Ga₂Al₁₀As₇PSb₄ in Cm, #8 by PET-MAD-S 1.6 (machine-learned potential) -> bulk modulus B0 62 GPa
Cd₄Al₆O₁₂Te in I4̄3m, #217, neutral missing Cd atom (VCd), 46-atom cell by r²SCAN (remark: doubtful) -> net magnetic moment of the simulation cell (spin only) 0.000 μ_B
PdNb₂Te₆ in C2/m, #12, two-dimensional (2D) nanosheet, 1 layer by HSE06+D3(BJ) -> density of states N(E) averaged over approximately EF ± 0.2 eV 0.198 states/eV per atom
MgLaY in I4mm, In substituting for Mg, 1 in 9 by optB88-vdW -> density of states N(E) averaged over approximately EF ± 0.4 eV 1.213 states/eV per atom
Co₂C (dicobalt carbide) in Pnnm, #58, Bi incorporated on the Co sublattice (BiCo), 1 in 16 by SOGGA -> density of states N(E) averaged over approximately EF ± 0.4 eV 0.934 states/eV per atom
Ir₂In₃(0001) surface in P3̄m1, #164, 22.0 Å film by r2SCAN+SOC -> density of states N(E) averaged over approximately EF ± 0.2 eV 0.544 states/eV per atom
Mg2Zn3S3Te2 in R3m, neutral Zn interstitial, 30-atom cell by DD-r2SCANH -> calculated widest gap in the density of states around EF 1.694 eV, calculated E_LUMO − E_HOMO 1.694 eV
La4Ag3Au in Pm by SevenNet-l3i5 (machine-learned potential) -> formation energy -0.41 eV/atom